compound  case  method  d_min(H_ads···Se_surf), nonbonded [Å]  largest adsorption-induced change in Si-N bond length [Å]
SiMe2(NMe2)2 adsorbed on a free monolayer of WSe2  coverage 0.66 per nm², intact  r2SCAN+rVV10  2.89  0.021